InBN2 (C2/m) by rev-vdW-DF2 -> mean distance from the In site to its 3 nearest neighbours 2.110 Å
Mg2In2O5 (C2/m) by GGA-PBE -> mean distance from the In site to its 3 nearest neighbours 2.177 Å